Calculated properties

Q: What does DFT-PBEsol give for a (100)-oriented tetragonal Ni₂YLa₂B₂N₃ surface (space group I4/mmm) (t_film = 3.6 Å)?
A: The work function is 2.77 eV.

Q: What does HISS give for a (010)-oriented orthorhombic Hf-Au compound HfAu₅ surface (space group Cmmm) (t_film = 18.1 Å)?
A: The DOS within ~0.2 eV of EF is 0.344 states/eV per atom.

Q: What does DFT-PBEsol give for a lanthanum dopant on a strontium site in trigonal strontium silver copper antimonide (SrAgCu₂Sb₂) (space group P3̄m1) (sublattice concentration 1/4)?
A: The substitution energy is -0.61 eV.

Task: estimate the DFT-r2SCAN result for a (010)-oriented orthorhombic Ga₂InN₂As surface (space group Imm2) (t_film = 5.4 Å).
Answer: DOS within ~0.2 eV of EF 0.193 states/eV per atom

Task: estimate the DFT-r2SCAN result for a neutral Ag vacancy in CsAgAu2Se2 (space group C2/m) (36-atom cell) (remark: doubtful: the moment doesn't fit the electron count, so bands are partly filled on this k-mesh).
Answer: cell spin magnetic moment 0.741 μ_B and max. atomic spin moment ms 0.116 μ_B

Q: What does DFT-HSE06 give for an antimony dopant on a tellurium site in orthorhombic indium bismuth telluride (InBiTe) (space group Pnma) (12.5% Sb-doped)?
A: The computed electronic gap between occupied and empty levels is 0.000 eV.

Task: estimate the BEEF-vdW result for a (100)-oriented tetragonal Ti-Co-Pd compound Ti₂Co₂Pd surface (space group P4/mbm) (t_film = 13.5 Å).
Answer: work function 4.13 eV

Task: estimate the optPBE-vdW result for trigonal zinc silicate (space group P3̄m1).
Answer: computed largest energy gap near the Fermi level 2.258 eV and computed electronic gap between occupied and empty levels 2.258 eV
When Zn2SiO4 (willemite, R-3) is measured, the band gap is 5.4 eV.

Q: What does HISS give for a neutral native tin interstitial in orthorhombic Ni-Au-Cu-Sn compound NiAu₄Cu₃Sn₄ (space group Pmmm) (periodic cell with 24 atoms)?
A: The DOS within ~0.4 eV of EF is 0.279 states/eV per atom.

Task: estimate the DFT-PBEsol result for a (010)-oriented monoclinic Co-Pt-Ni compound CoPt₂Ni₃ surface (space group Cm) (t_film = 6.6 Å) (remark: doubtful).
Answer: spin polarisation near the Fermi level -60.55 %

Task: estimate the DFT-r2SCAN result for a neutral V-on-Nb antisite in NbVC (space group C2/m) (36-atom cell, from the pure elements).
Answer: formation enthalpy 0.01 eV

Task: estimate the DFT-HSE06 result for the (101̄0) surface plane of trigonal nickel zinc germanide (Ni₂Zn₂Ge) (space group P3̄m1) (t_film = 6.8 Å).
Answer: work function 4.32 eV

Task: estimate the DFT-PBEsol result for Br substituting for S (site 3 of 3) in a sheet of In2S3 (1 in 12) (remark: doubtful).
Answer: cell spin magnetic moment 0.000 μ_B and max. atomic spin moment ms 0.000 μ_B

Task: estimate the DFT-HSE06 result for cubic hafnium germanide (HfGe) (space group Fm3̄m).
Answer: DOS within ~0.2 eV of EF 0.192 states/eV per atom and average Fermi velocity 6.550 10⁵ m/s

Task: estimate the r2SCAN+D3(BJ) result for a 2D sheet of monoclinic ordered SnS₁.₅Se₀.₅ (space group C2/m) (number of layers: 2).
Answer: electron affinity 5.19 eV

Q: What does DFT (LDA) give for the (110) surface of ScPt2In (space group P4/mmm) (21.9 Å film)?
A: The DOS within ~0.2 eV of EF is 0.435 states/eV per atom.